First-principles data

According to transition-state theory on r2SCAN+rVV10, isopropoxodimethylaluminium adsorbed on a full inhibitor layer of acetic acid (bound by AcOH + OH* → C2H3O2* + H2O; 3.4 per nm²), less one molecule per cell, on OH-terminated amorphous SiO2 (4.1 OH nm⁻²) (1.45 nm² surface unit cell) (remark: not checked against measurements; one patch of a glass that a learned potential made; the slab has a lower form; with estimated vibrations) has an activation energy of non-dissociative desorption at 250 °C (Arrhenius) of 1.40 eV, a log10 of the pre-exponential for desorption of the adsorbed molecule without reaction, in s⁻¹, at 250 °C of 20.2, a base-10 logarithm of the rate constant for desorption of the intact molecule in s⁻¹ at 150 °C of 3.5, a base-10 logarithm of the rate constant for desorption of the intact molecule in s⁻¹ at 250 °C of 6.7 and a base-10 logarithm of the rate constant for desorption of the intact molecule in s⁻¹ at 350 °C of 8.9.
According to transition-state theory on r2SCAN+rVV10, HfI4 adsorbed on a full inhibitor layer of aniline (bound by aniline → C6H6N* + ½ H2; 1.9 per nm²) on bare ruthenium(0001) (1.57 nm² surface unit cell) (remark: not checked against measurements; with estimated vibrations) has an activation energy of non-dissociative desorption at 250 °C (Arrhenius) of 1.92 eV, a log10 of the pre-exponential for desorption of the adsorbed molecule without reaction, in s⁻¹, at 250 °C of 18.5, a base-10 logarithm of the rate constant for desorption of the intact molecule in s⁻¹ at 150 °C of -4.4, a base-10 logarithm of the rate constant for desorption of the intact molecule in s⁻¹ at 250 °C of 0.0 and a base-10 logarithm of the rate constant for desorption of the intact molecule in s⁻¹ at 350 °C of 2.9.